DFT results

transition-state theory on HSE06-D3(BJ)//r²SCAN+rVV10 predicts that the reaction Y-O-H* + SiMe3(NMe2) → Y-O-SiMe3* + HNMe2 (next cycle's ligand exchange; following O-H* + YCp3 → O-Y(C5H5)2* + CpH and then O-Y(C5H5)2* + H2O → O-Y(C5H5)(OH)* + CpH and then O-Y(C5H5)(OH)* + H2O → O-Y(OH)2* + CpH; the grafted Y is bonded to three O and one OH of the surface) on α-cristobalite SiO2(101) with 4.9 single silanols per nm² (1.63 nm² cell) (remark: r2SCAN+rVV10 missed its lab check on barriers; a barrierless path may exist; a surface group had already gained or lost an atom, unlike in the equation; the reference surface relaxed to a lower form; the starting fragment isn't quite the equation's) has a base-10 log of the elementary-step rate constant, in s⁻¹, from the adsorbed initial state at 100 °C of -6.7, a base-10 log of the elementary-step rate constant, in s⁻¹, from the adsorbed initial state at 200 °C of -2.8, a base-10 log of the elementary-step rate constant, in s⁻¹, from the adsorbed initial state at 300 °C of -0.3 and a base-10 log of the elementary-step rate constant, in s⁻¹, from the adsorbed initial state at 400 °C of 1.5.